DFT results

Formula & Symmetry & Functional & Bulk modulus K [GPa] \\
\hline
SrCaCu2As2 & P-3m1 & SevenNet-0 (machine-learned potential) & 59 \\